Computed values

According to MACE-MPA-0 (machine-learned potential), CaTaNO2 (Pmc21) has an E_f of -2.5 eV per atom.
At the HSE06 level, W2Ru3Ni (P1) shows a theoretical electronic band gap of 0.0 eV.
At the mTASK level, the (110) surface of AuZn4Ga (P4/mmm) (4.8 Å thick film) (remark: doubtful) shows an average DOS within approximately ±0.2 eV of the Fermi level of 0.343 states/eV per atom.
At the r2SCAN level, I substituting for Te (site 2 of 4) in Sb6S2Te7 (C2/m) (1 in 21) (remark: doubtful: the cells may differ in a second way, such as a distortion that only some of them made, so their differences needn't come from the stated change) shows an energy of substitution of 0.0 eV.
According to HSE06+D3(BJ), a neutral Pt vacancy (site 3 of 4) in VPt4SSe9 (P3m1) (45-atom cell) (remark: doubtful: differences from other cells or methods may come from unequal k-meshes, smearings or other settings) has a largest atomic spin magnetic moment of 1.804 μ_B.
According to PET-OMat-S (machine-learned potential), ZrRuIn (Cmcm) (remark: without LO-TO splitting) has a highest optical phonon frequency at Γ of 190 cm⁻¹.
At the HSE06 level, Fe2Ir (C2/m) shows a net spin moment of 2.4 μ_B/atom.
At the r2SCAN level, the neutral V_Hg defect (site 5 of 5) in Hg5ZnTe6 (P3m1) (48-atom host supercell, chemical potentials taken from the elemental phases) shows a formation enthalpy of 1.6 eV.
According to PBEsol, Sr3Ag3Zn8 (C2/m) has an average DOS within approximately ±0.4 eV of the Fermi level of 0.462 states/eV per atom.
When undoped Ca2SnO4 (Pbam) is measured, the band gap is 5.05 eV. At the LDA level, vanadium substituting for Ca in calcium orthostannate (Ca2SnO4) (Pbam) (1-in-8 replacement) shows a theoretical widest DOS gap near the Fermi level EF of 2.659 eV and a theoretical gap between the highest occupied and lowest unoccupied levels of 0.000 eV.
According to mTASK, a two-dimensional (2D) nanosheet of CrPS3Te (C2/m) (layer count 2) has a VBM depth below vacuum of 6.1 eV.
At the PET-OMAD-S (machine-learned potential) level, CaPtAl4 (Cmcm) shows an average volume per atom of 19 Å3/atom.
According to PET-MAD-S 1.6 (machine-learned potential), MgVRu2 (P4/mmm) has an average volume per atom of 14 Å3/atom.
According to PBEsol+U, La3O8 (P-31m) has an average DOS within approximately ±0.4 eV of the Fermi level of 1.638 states/eV per atom.
At the HSE06 level, the (10-10) surface of Y3NiZn2Al3 (P-62m) (6.0 Å thick film) shows a workfunction of 2.9 eV.
According to r²SCAN+rVV10, the (11-20) surface of NiPtO3 (R-3) (5.1 Å film) (remark: not the ground state; doubtful: it includes the strain energy of another functional's geometry) has a surface formation energy of 2.0 J m-2.
At the PBEsol level, Cs2IrFCl5 (I4mm) shows a C13 of 9.46 GPa, a C33 of 19.30 GPa, a C44 of 7.63 GPa, a largest atomic spin magnetic moment of 0.486 μ_B, a Hill-averaged Poisson ratio of 0.279 and a longitudinal wave speed cL in a polycrystal of 2.104 km/s.
According to r²SCAN+rVV10, the Zn_V defect in scheelite-type scandium vanadate (1-in-4 replacement) has an energy of substitution of 9.3 eV.
According to HSE06, the (101) surface of La2Hf2O5Se2 (I4/mmm) (8.0 Å thick film) has a theoretical electronic band gap of 2.8 eV.
At the HSE12s level, the neutral V_P defect in MnMoP2 (P63/mmc) (32-atom simulation cell) shows an average DOS within approximately ±0.4 eV of the Fermi level of 0.401 states/eV per atom, a spin polarization near the Fermi level of -52.55 %, a total spin moment per cell of 25.46 μ_B and a largest atomic spin magnetic moment of 3.537 μ_B.
At the r²SCAN+D3(BJ) level, a two-dimensional (2D) nanosheet of NbNiTe5 (Cmcm) (layer count 2) (remark: doubtful) shows an average DOS within approximately ±0.2 eV of the Fermi level of 0.248 states/eV per atom.
At the PBEsol+SOC level, the (100) surface of MnZrS3 (P21/m) (13.9 Å film) shows a theoretical electronic band gap of 0.0 eV.
According to r²SCAN+rVV10, the Mg_V defect in NbVO5 (Pnma) (1-in-4 replacement) has an energy of substitution of 7.6 eV.
At the PET-OMAD-S (machine-learned potential) level, CdAl4SbAs2PSe (Pm) shows an incompressibility of 62 GPa.
According to HSE06, the Ta_Y defect (20-fold site) in YCuAl2 (C2/m) (1-in-9 replacement) (remark: doubtful: it includes the strain energy of another functional's geometry) has an energy of substitution of 2.9 eV.
At the LDA level, Y2Sb (P4/nmm) (remark: doubtful: it includes the strain energy of another functional's geometry) shows an E_f of -0.9 eV per atom.
According to r²SCAN+rVV10, Sc3InGaN5 (Imm2) has an average electron effective mass of 0.36 m_e.
At the PBEsol level, the (100) surface of In5Sn6 (C2/m) (9.1 Å thick film) shows a surface formation energy of 0.5 J m-2.
According to LDA (VWN), a two-dimensional (2D) nanosheet of plutonium tribromide (PuBr3) (Cmcm) (layer count 2) has a largest atomic spin magnetic moment of 4.924 μ_B.
At the HSE03 level, aluminium niobate (AlNbO4) (P2/c) (remark: doubtful) shows a reciprocal of the direction-averaged inverse hole effective mass of 1.243 m_e.
At the r2SCAN level, Si substituting for As (6-fold site) in a sheet of As2Se3 (12.5% Si) shows a thickness t measured between outermost atomic centres of 5.991 Å, a mean dopant–neighbour distance over the 6 closest atoms of 2.500 Å and an areal strain based on area per atom of 0.354 %.
According to MACE-MPA-0 (machine-learned potential), Sr4ZnIn3 (P4/mmm) (remark: without LO-TO splitting) has a highest optical phonon frequency at Γ of 107 cm⁻¹.